BaPtO3 (barium platinate) [P63/mmc] / r2SCAN (remark: doubtful) / reciprocal of the direction-averaged inverse hole effective mass: 2.000 m_0